Crystal & Space group & Theory & Volume [Å³ per atom] \\
\hline
orthorhombic Y$_{2}$BiPuO$_{8}$ & Cmmm, orthorhombic & r²SCAN+U & 15 \\